Computed values

- TbThAl4 [P6/mmm]: DFT-r2SCAN (remark: 4f moments left out) magnetic moment 0.00 μB/atom
- La1 Na1 Po2 [R-3m, rhombohedral]: r2SCAN+rVV10 magnetic moment 0.00 μB/atom